rev-vdW-DF2 run on the reaction AlH(CH3)2* → Al(CH3)2* + H* on Al-terminated θ-CuAl2(001) precovered with 1.1 iPr-amd per nm², 1.83 nm² cell, iPr-amd: N,N'-diisopropylacetamidinate (remark: this method puts whole depositions too far uphill) finished: ΔE_rxn (species adsorbed separately) = 0.33 eV
PBEsol ΔSCF on r2SCAN+rVV10 geometries run on clean bixbyite Y2O3(111) surface, O atom (in C5HF6O2; bonded to C, and to Y of the surface) of reacted hexafluoroacetylacetone (enol) (split into C5HF6O2 (on Y) and H (on O)), coverage = 0.52/nm2 (remark: its lab check passed, but had no case like this; other products may be lower; less sure, as electrons probably drifted into a level that the hole pulls down) finished: O 1s BE (vs. E_vac of the adsorbate-free surface, one-point calibration to experiment) = 537.31 eV, XPS chemical shift of O 1s from the substrate component = 3.27 eV
r2SCAN+rVV10 run on rearranged form of fluorinated α-Al2O3(1-102), with terminal F and bridging F, after replacing 1.6 O per nm² by 2 F each, reaction O(surface) + F2(g) → 2 F(surface) + 1/2 O2(g), 1.22 nm² cell (remark: not checked against measurements; a rebuilt layer, which a real surface needn't reach) finished: coverage-averaged reaction energy, 0 → this coverage = -5.05 eV
optB86b-vdW run on bilayer of BiTeCl (Te-Bi-Cl from the bottom) on BiTeCl (Cl-Bi-Te from the bottom) sliding from AcB CaB to AcB AbC stacking, sites labeled bottom to top, uppercase for anions and lowercase for cations (remark: not checked against measurements) finished: in-plane lattice parameter a constrained to the monolayer value = 4.236 Å, change in the electrostatic potential step (top vacuum minus bottom vacuum) = 84.4 mV, 2D switchable OOP polarization (half the absolute change in dipole moment per area) = 0.373 pC/m, monolayer (1L) 2D stiffness C11 = 30.7 N/m, monolayer (1L) 2D stiffness C12 = 7.8 N/m
DFT-PBEsol run on (101)-oriented alpha-cristobalite SiO2 with 4.9 Q3 Si-OH surface sites per nm², band of the Si-O stretch of O bonded to Hf and Si (mixed with the Hf-O stretch of O bonded to Hf and Si; one mode per cell) at the reacting site after the step O-H* + HfI4 → O-HfI3* + HI, computational cell 1.6 nm² in area (remark: such values missed their lab check in r2SCAN+rVV10; the product may have lower forms) finished: harmonic vibrational frequency = 997 1/cm
DFT-r2SCAN run on Mo in Im-3m, No. 229, ordered alloy with lanthanum at a site fraction x = 1/16 on the molybdenum sublattice, neutral Mo15La supercell, space group Pm-3m, uniaxial tension along [100], transverse stresses relaxed finished: ΔV/V_0 at 1% tensile strain = 0.5 %, ΔV/V_0 at 2.5% tensile strain = 1.3 %, ΔV/V_0 at 5% tensile strain = 2.7 %, ΔV/V_0 at 7.5% tensile strain = 3.9 %, ΔV/V_0 at 8.8% tensile strain = 4.5 %, ΔV/V_0 at 10% tensile strain = 5.0 %
r2SCAN-D4//ωB97X-D3(BJ) run on gas-phase dissociative ionization e⁻ + PdCl2(cod) → PdCl(cod) + Cl⁺ + 2 e⁻, cod: 1,5-cyclooctadiene (remark: not checked against measurements) finished: E_th (thermochemical, 0 K) = 16.15 eV
a mean-field microkinetic model on RPBE//rev-vdW-DF2 (worse than guessing on published processes) run on three-step thermal ALD of MoSi2 (MoCl5 pulse, then SiCl4 pulse, then H2 pulse) on Si-terminated hexagonal MoSi2(10-11), doses: 10 Pa for 2 s then 100 Pa for 10 s then 100 Pa for 10 s, with 5 s purges (remark: this model missed its lab check; some by-products' volatility is assumed; saturation is unsure, as dense layers rebuild the surface; etching; that may be false, as this functional puts deposition too far uphill; the amount may depend on the film's assumed reach) finished: net GPC (Mo, 400 °C) = -5.0 atoms/nm², net GPC (Si, 400 °C) = -10 atoms/nm²
r2SCAN ΔSCF on r2SCAN+rVV10 geometries run on clean Ir(111), Co atom (in C11H10Co2O5; bonded to 5 C and Co) of the adsorbed product of the step CCTBA → CO* + C11H10Co2O5* (CCTBA dissociates at its Co-C bond), coverage = 0.98/nm2 (remark: not checked against measurements; the product may have lower forms; less sure for a transition metal in a compound) finished: initial-state part of the Co 2p3/2 shift (relative to Co bonded to 5 C and Co in gaseous CCTBA, after adding the adsorbate-free surface's work function) = 0.53 eV
DFT-HSE06 run on β-Si3N4 in P63/m, Hg on Si's site, charge +1, spin 3/2, about C1 symmetry, nucleus: Hg with 4 N at 2.04 to 2.15 Å, part of the defect, 2.13 Å from the atom with the most spin (remark: the ground state is unsure; the isotropic part lacks core polarization) finished: ¹⁹⁹Hg isotropic hyperfine coupling constant A_iso = -480 MHz, anisotropic ¹⁹⁹Hg hyperfine constant b (A∥ = a + 2b) = 18.4 MHz
DFT-PBEsol run on polar orthorhombic (Pca21) ZrO2 with Zn on 3.12% of the cation sites and compensating vacancies on 1.56% of the O sites, (001) thin film under +2% epitaxial strain, equal biaxial, one Zr31ZnO63 SQS supercell, single-domain, Cartesian 1 along the longest lattice vector of the polar cell, 3 along +P with fluorite as the zero of polarization (remark: not checked against measurements) finished: stiffness coefficient C44 = 70 GPa, stiffness coefficient C55 = 58 GPa, stiffness coefficient C66 = 87 GPa
DFT-HSE06 run on diamond cubic Si in Fd-3m, Zn on Si's site next to interstitial Li, charge 0, spin 1/2, about C1 symmetry, nucleus: Si with 3 Si at 2.33 to 2.37 Å, 1 Zn at 2.45 Å and 1 Li at 2.65 Å, 3.85 Å from the atom with the most spin (remark: probably depends on the cell's size; the isotropic part lacks core polarization) finished: ²⁹Si isotropic hyperfine coupling constant = -39.6 MHz, silicon-29 dipolar hyperfine coupling constant (A∥ − A_iso)/2 = -14.2 MHz
r2SCAN+rVV10 run on bare GaAs(110) slab, etch step *GaCl2 + Cl2(g) → *GaCl2-Cl + Cl (on 1 As), where Cl is shared with Ga (Cl2 splitting its Cl-Cl bond; once the site has reacted with 2 Cl2), simulation box with 1.35 nm² in-plane area (remark: the molecule first splits at other atoms; the saddle covers only a later part of the step; charges from the smooth valence density) finished: q_Bader(reacting Ga) at the TS = 1.32 e, q_Bader(reacting As) at the TS = -0.45 e
TASK run on O vacancy with added N near the amorphous Hf0.5Zr0.5O2/amorphous SiO2 interface, depth in a-Hf0.5Zr0.5O2 = 1.2 Å, relative to interface 1 (remark: one site in one model; a metastable level in HSE06; the defect moves or rebonds away from this site; includes a wider rearrangement of the stack; its depth differs with its charge; the same calculation in HSE06 missed its lab check) finished: +3/+2 trap level above the valence band edge of amorphous Hf0.5Zr0.5O2 = 2.86 eV, +2/+1 trap level above the valence band edge of amorphous Hf0.5Zr0.5O2 = 1.59 eV
ωB97M-V//ωB97X-D3(BJ) run on the gas-phase addition Nb((CH3)3CN)(N(CH3)2)3 + HI → Nb((CH3)3CNH)(N(CH3)2)3I (remark: not checked against measurements) finished: 298 K reaction enthalpy = -124.6 kJ/mol, reaction Gibbs energy Δ_rG at 100 °C and 1 bar = -68.3 kJ/mol, reaction Gibbs energy Δ_rG at 200 °C and 1 bar = -53.1 kJ/mol, reaction Gibbs energy Δ_rG at 300 °C and 1 bar = -37.9 kJ/mol, reaction Gibbs energy Δ_rG at 400 °C and 1 bar = -22.9 kJ/mol
ωB97X-D3(BJ) run on the transition state of the gas-phase abstraction SiHCl3 + GeH3 → SiHCl2 + GeH3Cl, doublet path finished: bond-breaking Si···Cl distance = 2.40 Å, Si–Cl Mayer BO (bond being broken) = 0.61, incipient Ge–Cl bond distance = 2.38 Å, Mayer bond order of the forming Ge-Cl bond = 0.62
DFT-r2SCAN run on amorphous In-Ga oxide (In:Ga = 1:2), O atom (bonded to 2 In and 1 Ga; 2.90 Å from the defect) at an O vacancy holding one H (charge +1; as H on metal; the missing O was bonded to 2 In and 1 Ga; nearest metals Ga at 1.7 Å, In at 2.1 Å, In at 2.3 Å, Ga at 3.4 Å and Ga at 3.5 Å) (remark: not checked against measurements; a learned potential made the glass; without the cell's charged background, about 0.2 eV higher per unit of positive charge; with the core hole its sign may differ) finished: initial-state O 1s core-level shift (CLS) from the mean O binding energy in the defect-free film = -0.08 eV, change in the atom's initial-state O 1s binding energy on introducing the defect = 0.19 eV
DFT-HSE06 run on orthorhombic hafnium oxide HfO2 in Pca21, No. 29, Mg incorporated on the Hf sublattice next to Ti incorporated on the Hf sublattice (MgHf–TiHf), charge -1, spin 1/2, about C1 symmetry, nucleus: Hf with 7 O at 2.03 to 2.27 Å, 2.24 Å from the atom with the most spin (remark: this charge is never the stable one; the electron may be partly the host's own; the isotropic part lacks core polarization) finished: A_iso(¹⁷⁷Hf) = -16.1 MHz, ¹⁷⁷Hf anisotropic hyperfine parameter b (A∥ = a + 2b) = -0.73 MHz
DFT-HSE06 run on Si4O5N2/Si(001), Si atom (bonded to 3 Si at 2.34 to 2.40 Å; 2.1 Å from the defect's centre; 1.2 Å into the Si from the interface) at an O vacancy with added H (charge 0; spin moment 1 μB; 0.3 Å into the amorphous Si4O5N2 from the interface) in a stack (remark: one small model of the interface) finished: ground-state IAO charge of Si = -0.06 e
r2SCAN ΔSCF run on hexagonal La2O3 in P-3m1, Si on La's site next to Y on La's site, charge +1, atom: Y with 6 O at 2.23 to 2.48 Å, part of the defect (remark: such values missed their lab check, which had only other elements) finished: Y 3d binding energy minus that of yttrium substituting for lanthanum in charge state 0 = 0.13 eV, initial-state contribution to the Y 3d core-level shift relative to substitutional Y on the La site in charge state 0 = 0.05 eV, final-state relaxation contribution to the Y 3d BE shift (reference: Y on the La sublattice at charge 0) = 0.08 eV
RPBE ΔSCF on r2SCAN+rVV10 geometries run on clean (100) surface of TiN, F atom (in FS; bonded to S) of reacted SF4 (split into FS (on Ti) and 3 × F (on Ti)), coverage = 0.86/nm2 (remark: its lab check passed, but had no case like this; other products may be lower) finished: binding energy of the F 1s photoemission line (zero at the Fermi level, calibrated using one measured line) = 684.60 eV
r2SCAN with HSE06 band edges run on cubic ordered Ga0.75Al0.25P in P-43m, No. 215, Mn in an interstitial position (Mn_i), chemically ordered alloy (remark: a lower state may be missing) finished: no-phonon line energy for hole trapping by the defect in charge state +1 = 1.19 eV, lattice relaxation energy for hole capture by the +1 charge state = 0.16 eV, average phonon energy ⟨ħω⟩ for hole trapping at a defect of charge +1 = 31 meV, lower bound on the electron–phonon coupling strength (Huang–Rhys S) for hole capture at defect charge +1 = 5.1, classical barrier for nonradiative hole capture in charge state +1 = 1.66 eV, 300 K emission peak width (FWHM) for capture of a VBM hole by the +1 charge state = 0.23 eV
DFT-PBEsol run on clean W(110), band of the antisymmetric deformation of CH3 bonded to Si and W (mixed with the umbrella of CH3 bonded to N; the higher in wavenumber of 2 such; 2 modes per cell) at the reacting site after the step SiMe3(NMe2) → SiMe3* + NMe2*, computational cell 1.1 nm² in area (remark: not checked against measurements; the product may have lower forms) finished: integrated IR absorption intensity per cell, polarised along the surface normal = 4.4 km/mol
PBE0-D3(BJ)//ωB97X-D3(BJ) run on the gas-phase oxidative addition CoH(PF3)3 + H2 → CoH3(PF3)3 (remark: the same calculation in ωB97M-V missed its lab check on activation energies) finished: TS enthalpy at 298 K relative to separated reactants (singlet pathway, step 2 of 2) = -77.5 kJ/mol
DFT-r2SCAN run on ordered Hf0.5Zr0.5O2 in Pc, No. 7, Ta incorporated on the Hf sublattice next to H in an interstitial position (Ta_Hf–H_i), polar orthorhombic phase, alternating Hf/Zr (001) layers, charge state 0 (remark: such values missed their lab check) finished: O 1s BE shift vs. the defect-free crystal in the initial-state approximation (single atom 1.9 Å from the defect centre, 3rd highest in value of 3 environments at this distance) = 0.03 eV, initial-state O 1s core-level binding energy shift relative to the pristine crystal for an atom 1.9 Å from the defect center (2nd highest value among 3 inequivalent site types at that distance) = 0.34 eV, initial-state O 1s BE shift vs. pristine bulk (one atom at 1.9 Å from the defect center, highest-valued of 3 distinct environments there) = 0.51 eV, O 1s E_B(defective) − E_B(pristine) in the initial-state picture for an atom 2.0 Å from the defect centre = 0.22 eV, O 1s E_B(defective) − E_B(pristine) in the initial-state picture for an atom 2.8 Å from the defect centre = 0.14 eV, O 1s binding energy shift from the defect-free crystal in the initial-state approximation, for one atom 2.9 Å from the defect centre (lower value of 2 site types at this distance) = -0.11 eV
DFT (LDA) run on AlN:Zn,Sn (12.5 and 12.5 cat%, respectively), layered hexagonal structure with the layers fixed flat, unstressed, disorder represented by a single Al36Zn6Sn6N48 quasirandom cell (remark: the same calculation in HSE06 missed its lab check) finished: calculated band gap E_g (counting any defect levels) = 1.05 eV
DFT-r2SCAN run on magnesium-doped germanium (Fd-3m) with a substitutional dopant concentration of 6.8×10²⁰ cm⁻³ (1.56 at.%), periodically repeated neutral dopants, lattice constants fixed at the undoped r2SCAN values, no SOC, L-point conduction band edge (remark: not checked against measurements) finished: dopant-induced shift of the lowest CBM sublevel = 0.049 eV, unfolded spectral weight of the lowest component of the split conduction band minimum = 72 %, shift with doping of the next-to-lowest level of the split conduction band minimum (CBM) = 0.315 eV, CB-edge spectral weight in the 2nd-lowest split level = 12 %
r2SCAN on r2SCAN+rVV10 geometries run on zirconium-doped 2H-WS2 (P63/mmc) at a doping level of 7.7×10²⁰ atoms/cm³ (4.17% W-site substitution), ordered uncharged dopants in a bulk layered crystal, r2SCAN+rVV10-optimized lattice of the undoped material, spin-orbit effects ignored (remark: not checked against measurements; its carriers just fill a band of the ordered array, and might be free in a random alloy) finished: dopant-induced shift of the lowest CBM sublevel = -0.031 eV, unfolded spectral weight of the lowest component of the split conduction band minimum = 21 %, shift with doping of the next-to-lowest level of the split conduction band minimum (CBM) = 0.031 eV, CB-edge spectral weight in the 2nd-lowest split level = 35 %, doping-induced shift of the third-lowest CBM sublevel = 0.097 eV, percentage spectral weight of the third-lowest split CBM level = 38 %
r2SCAN on HSE06 geometries run on 4H-SiC, Sc incorporated on the Si sublattice next to F in an interstitial position (Sc_Si–F_i), 4H polytype, charge -1, spin 1/2, on the quasi-cubic site of Si, about C1 symmetry, nucleus: Si with 1 F at 1.88 Å and 4 C at 1.89 to 1.97 Å, 1.92 Å from the atom with the most spin (remark: this charge is never the stable one) finished: ∫(ρ↑ − ρ↓) dV over the atom's Voronoi cell = -0.002 electrons
r2SCAN + transition-state theory with a kT/h prefactor run on an O vacancy near the interface of SiO2 on Si0.5Ge0.5(001) strained to Si, 5.7 Å into the amorphous SiO2 from interface 1, total charge 0, reaction: Si-Si + HF → Si-F + H-Si (remark: one path at one site in one model; the reactants have a lower arrangement; not checked against measurements) finished: log10 k_f (k_f in s⁻¹, ZPE-corrected) at 125 °C = -0.6, log10 k_f (k_f in s⁻¹, ZPE-corrected) at 400 °C = 5.2
r2SCAN+rVV10//rev-vdW-DF2 run on reaction Rh(EtCp)(cod)* + O* → Rh(cyclo[C(CHCH3)CHCHCHCH])(cod)* + OH* on Rh(211), cod: 1,5-cyclooctadiene (remark: this method puts whole depositions too far uphill; an adsorbate's ring lies on the surface, and has nearly left its metal; a bond is so stretched that an adsorbate may be little more than its pieces; the slab's lower magnetic state isn't used) finished: ΔE_rxn (species adsorbed separately) = -1.45 eV
RPBE//rev-vdW-DF2 run on the reaction Mo(CH3C(CH2)(CH3)N)((CH3)3CN)(N(CH3)2)2* → Mo((CH3)3CN)(N(CH3)2)2* + CH3C(CH2)(CH3)N* on Si-terminated Mo5Si3(110) finished: activation barrier relative to the adsorbed reactant = 0.07 eV